Simulation summary

[r²SCAN] Fe3Al [Fm-3m], Hf substituting for Al, 1 in 8: energy of substitution = 0.63 eV
[r²SCAN] CdAs2 (cadmium diarsenide) [#98], sodium substituting for cadmium, sublattice concentration 1/8: energy of substitution = 0.14 eV
[HSE06] Ru3Ir [#194], nickel substituting for ruthenium, sublattice concentration 1/18: energy of substitution = 0.82 eV
[r²SCAN] VCr4Al [#216], iron substituting for chromium, sublattice concentration 1/16: energy of substitution = 0.07 eV
[r²SCAN] Ta2W3Mo4 [P-3m1], Fe substituting for Mo (next to 1 Mo, 3 Ta and 4 W), 1 in 16 (remark: doubtful): energy of substitution = 1.10 eV
[PET-OMat-S (machine-learned potential)] CuPS3 [P42/mnm], Sn substituting for P, 1 in 8: energy of substitution = 0.08 eV
[r2SCAN+D3(BJ)] ordered PtS0.6SeTe0.4 [#156], oxygen substituting for sulfur (site 3 of 3), sublattice concentration 1/9: energy of substitution = 0.83 eV
[rVV10] ZnN2F2 [C2/m], C substituting for N, 1 in 14: energy of substitution = 4.22 eV
[TM] Sc2Ir [#227], ruthenium substituting for iridium, sublattice concentration 1/8 (remark: doubtful: it includes the strain energy of another functional's geometry): energy of substitution = 1.04 eV
[r2SCAN+D3(BJ)-ATM] Ca4AlSn3 [#15], zirconium substituting for calcium, sublattice concentration 1/16: energy of substitution = 1.52 eV
[HSE06] Zr4CN3 [#123], germanium substituting for carbon, sublattice concentration 1/4: energy of substitution = 4.27 eV
[HSE06] Sr5RhAg2 [#2], ruthenium substituting for rhodium, sublattice concentration 1/4: energy of substitution = 2.15 eV
[AM05] In2Si2O7 (indium pyrosilicate) [#12], lead substituting for indium, sublattice concentration 1/6 (remark: doubtful: it includes the strain energy of another functional's geometry): energy of substitution = 2.05 eV
[vdW-DF-cx] Ba2ZnSi3 [Fmmm], Cu substituting for Zn, 1 in 4 (remark: doubtful: it includes the strain energy of another functional's geometry): energy of substitution = -0.17 eV
[GGA-PBEsol] Ti3IrPdIn3 [#174], zirconium substituting for titanium, sublattice concentration 1/9: energy of substitution = -0.21 eV
[r²SCAN] ZnIn2S2Se2 [#1], nickel substituting for zinc, sublattice concentration 1/5: energy of substitution = 1.41 eV
[BEEF-vdW] ScZrIn [#194], lead substituting for indium, sublattice concentration 1/12 (remark: doubtful: it includes the strain energy of another functional's geometry): energy of substitution = 0.05 eV
[r2SCAN+D3(BJ)] GaAl5N3P3 [P3m1], Sn substituting for P (next to 4 Al), 1 in 12 (remark: doubtful): energy of substitution = 3.60 eV
[MS0] Ga4N2PAs [#38], antimony substituting for arsenic, sublattice concentration 1/6 (remark: doubtful: it includes the strain energy of another functional's geometry): energy of substitution = 1.74 eV
[GGA-PBEsol] ordered Ge0.5Si0.5O2 [#82], tin substituting for germanium, sublattice concentration 1/5: energy of substitution = 0.99 eV
[GAM] Mg2Cd2SeTe3 [R3m], Hg substituting for Cd (next to 4 Te), 1 in 8 (remark: doubtful: it includes the strain energy of another functional's geometry): energy of substitution = 0.74 eV
[PET-OMat-S (machine-learned potential)] niggliite (PtSn), silicon substituting for tin, sublattice concentration 1/24: energy of substitution = 0.18 eV
[SCAN+rVV10] Sr4FeSbO8 [#65], arsenic substituting for oxygen (next to 1 Fe), sublattice concentration 1/16 (remark: not the ground state; doubtful: it includes the strain energy of another functional's geometry): energy of substitution = 5.82 eV
[HSE06] wurtz-stannite Cu2HgSiS4, ruthenium substituting for silicon, sublattice concentration 1/4 (remark: doubtful: it includes the strain energy of another functional's geometry): energy of substitution = 2.23 eV